| crystal | symmetry | case | theory | result |
|---|---|---|---|---|
| ordered Ni₃Ge₀.₅Si₀.₅(112) | P4/mmm | slab: large | RPBE | E_ads(H) from RPBE -0.80 eV; ΔE_ads(CO) at the RPBE level -1.86 eV; ΔE(*H) − ΔE(*CO) (GGA-RPBE) 1.06 eV |
| La₇Ir₅ | C2/m | - | DFT-r2SCAN | ΔHf -0.74 eV/atom |